Crystal; Space group; Case; Method; Energy of substitution [eV]
Si6Ge3CSn2; P1; antimony-on-germanium substitution (next to 1 Ge, 1 Si and 2 Sn), 1 of 12 replaced; DFT (PBEsol); 0.6
Al2Nb3Hf3C4; P-3m1; nitrogen-on-carbon substitution (next to 6 Nb), 1 of 12 replaced; DFT (PBE); -0.6